CdLaPTe (R-3m) by r²SCAN => C33 20.77 GPa, C44 4.70 GPa, Voigt-Reuss-Hill Poisson ratio ν_VRH 0.269, longitudinal acoustic velocity (polycrystalline average) 2.631 km/s, aggregate shear-wave velocity V_S 1.480 km/s, θ_D from elastic constants 155.9 K
AuRbCs4O2Te (P4/mmm) by GGA-PBEsol => C33 47.00 GPa, C44 5.82 GPa, Voigt-Reuss-Hill Poisson ratio ν_VRH 0.319, longitudinal acoustic velocity (polycrystalline average) 2.550 km/s, aggregate shear-wave velocity V_S 1.314 km/s, θ_D from elastic constants 131.7 K
LiCu2Sc3 (P4/mmm) by HSE06 => C33 58.03 GPa, C44 37.07 GPa, Voigt-Reuss-Hill Poisson ratio ν_VRH 0.243, longitudinal acoustic velocity (polycrystalline average) 4.970 km/s, aggregate shear-wave velocity V_S 2.895 km/s, θ_D from elastic constants 358.9 K
rubidium oxide (R-3m) by GGA-PBEsol => C33 1.38 GPa, C44 0.45 GPa